Computed values

## bare TiN(100), C atom (bonded to O and Ru) of intact adsorbed tricarbonyl(2,3-dimethylbutadiene)ruthenium, coverage 0.86 per nm²
r²SCAN ΔSCF on r²SCAN+rVV10 geometries results
remark: its lab check passed, but had no case like this
C 1s XPS peak position on a Fermi-referenced binding-energy scale calibrated with one measured line: 286.47 eV

## adsorbate-free β-Si3N4(0001), C atom (bonded to H and 2 C, and to Si of the surface; one of 2 alike) of intact adsorbed pyridine, areal coverage of 0.67 per square nanometer
HSE06 ΔSCF on r²SCAN+rVV10 geometries results
remark: its lab check passed, but had no case like this; the surface is metastable, as it has a lower form
BE(C 1s) relative to E_vac of the surface prior to adsorption (single-line experimental calibration): 289.63 eV

## pristine (0001) facet of α-phase Al2O3, C atom (bonded to 3 H and C; one of 8 alike) of intact adsorbed Ti(OiPr)4, areal coverage of 0.73 per square nanometer
HSE06 ΔSCF on r²SCAN+rVV10 geometries results
remark: its lab check passed, but had no case like this
BE(C 1s) relative to E_vac of the surface prior to adsorption (single-line experimental calibration): 289.96 eV

## O(2×2)/Ru(0001) surface with hcp-site O at 1/4 ML coverage, C atom (bonded to 3 H and N; C-N 1.46 Å; one of 4 alike) of intact adsorbed HfCp(NMe2)3, areal coverage of 0.99 per square nanometer
RPBE ΔSCF on r²SCAN+rVV10 geometries results
remark: its lab check passed, but had no case like this
C 1s XPS peak position on a Fermi-referenced binding-energy scale calibrated with one measured line: 285.27 eV

## amorphous SiO2 with a surface Si-CH3 density of 4.1 nm⁻², C atom (in a molecule with no bond to the surface; bonded to 3 H and C; one of 4 alike) of intact adsorbed Zr(NEtMe)4, areal coverage of 0.69 per square nanometer
HSE06 ΔSCF on r²SCAN+rVV10 geometries results
remark: its lab check passed, but had no case like this; one small patch, and a learned potential made the glass
BE(C 1s) relative to E_vac of the surface prior to adsorption (single-line experimental calibration): 289.26 eV

## (-111)-oriented monoclinic HfO2 after surface hydroxylation (2.3 × 10¹⁴ terminal and 2.3 × 10¹⁴ bridging OH groups/cm²), C atom (in C6H16HfN2; bonded to 2 H, N and C; C-N 1.49 Å, C-C 1.53 Å) of the adsorbed product of the step O-H* + O-Hf(NEtMe)3* → (O)2Hf(NEtMe)2* + HNEtMe (earlier: Hf(NEtMe)4 binds at O-H and loses NEtMe as HNEtMe), areal coverage of 0.76 per square nanometer
r²SCAN ΔSCF on r²SCAN+rVV10 geometries results
remark: its lab check passed, but had no case like this; the product may have lower forms
BE(C 1s) relative to E_vac of the surface prior to adsorption (single-line experimental calibration): 289.91 eV

## hydroxylated monoclinic ZrO2(-111), with 4.5 bridging OH per nm², C atom (in C2H5S; bonded to 2 H, C and S) of reacted EtSH (split into C2H5S (on Zr) and H (on O)), coverage 0.75 per nm²
HSE06 ΔSCF on r²SCAN+rVV10 geometries results
remark: its lab check passed, but had no case like this; other products may be lower
BE(C 1s) relative to E_vac of the surface prior to adsorption (single-line experimental calibration): 289.64 eV

## bare Mo(110) slab, C atom (bonded to 2 H, N and C; one of 3 alike) of intact adsorbed NEt3, areal coverage of 0.89 per square nanometer
PBEsol ΔSCF on r²SCAN+rVV10 geometries results
remark: its lab check passed, but had no case like this
C 1s XPS peak position on a Fermi-referenced binding-energy scale calibrated with one measured line: 285.74 eV

## gaseous tetraethoxotitanium (Ti(OEt)4), C atom (bonded to 2 H, O and C; one of 4 alike), molecule in isolation
HSE06 ΔSCF on r²SCAN+rVV10 geometries results
C 1s BE (vs. E_vac, one-point calibration to experiment): 291.89 eV
C 1s core-level shift with respect to C bound to 4 H atoms in gaseous CH4: 1.05 eV

## bare (010) surface of NiSi (space group Pnma, b < a and b < c), C atom (in C2H5; bonded to 3 H and C) of reacted AlEt3 (split into C4H10Al (on Ni) and C2H5 (on Si)), areal coverage of 0.89 per square nanometer
RPBE ΔSCF on r²SCAN+rVV10 geometries results
remark: its lab check passed, but had no case like this; the thin slab distorts; the surface is metastable, as it has a lower form; other products may be lower
C 1s XPS peak position on a Fermi-referenced binding-energy scale calibrated with one measured line: 284.42 eV

## bare Si(100) slab with p(2×2) dimer buckling, C atom (in C4F6, which has no bond to the surface; bonded to F and 2 C; one of 2 alike) of reacted octafluorocyclobutane (split into C4F6 (with no bond to the surface) and 2 × F (on Si)), areal coverage of 0.85 per square nanometer
HSE06 ΔSCF on r²SCAN+rVV10 geometries results
remark: its lab check passed, but had no case like this; other products may be lower; less sure, as electrons probably drifted into a level that the hole pulls down
BE(C 1s) relative to E_vac of the surface prior to adsorption (single-line experimental calibration): 293.64 eV

## bare GaN(10-10), C atom (in C2H5S; bonded to 2 H, C and S) of reacted EtSH (split into C2H5S (on Ga) and H (on N)), coverage 1.01 per nm²
r²SCAN ΔSCF on r²SCAN+rVV10 geometries results
remark: its lab check passed, but had no case like this; other products may be lower
BE(C 1s) relative to E_vac of the surface prior to adsorption (single-line experimental calibration): 289.79 eV